First-principles data

formula & space group & system & functional & remark & result \\
\hline
HgMgSi$_{2}$P$_{4}$ & I$\bar{4}$, #82 & - & hybrid DFT (HSE06) & - & computed energy gap 2.20 eV \\
Nd2S3 & Pnma & (013) surface & r²SCAN+rVV10 & about 1.7 eV more on a face of like energy; 4f levels left out & electron affinity at the semilocal level 4.19 eV; semilocal IP 4.90 eV \\
Mo$_{5}$SrO$_{8}$ & P2$_{1}$/c, #14 & - & hybrid DFT (HSE06) & - & computed smallest valence-to-conduction band separation at the same k-point 0.72 eV; ρ 7.16 g/cm3 \\
A15 CoV$_{3}$(210) slab & - & spin polarization neglected & DFT (r2SCAN) & - & surface formation energy 3.23 J/m² \\
TaHfN & P4/nmm, #129 & Be interstitial defect & DFT (r2SCAN) & with one N atom pushed out of its site, with the framework broken & binding energy of a single interstitial Be atom -3.52 eV \\
OsSi$_{2}$ & Cmce, #64 & slab: large & RPBE & - & RPBE adsorption energy of CO -1.24 eV \\
BiZn$_{4}$Cr$_{3}$P$_{8}$O$_{28}$ & P1, #1 & - & r²SCAN+U & - & site magnetic moment (max.) 3.15 μB; saturation magnetization 0.00 T; energy of the lowest non-ferromagnetic order relative to the ferromagnetic state -1 meV per magnetic atom \\
Sc$_{6}$N$_{5}$H & C2/m, #12 & - & DFT (r2SCAN) & - & magnetic moment per atom 0.00 μ_B/atom \\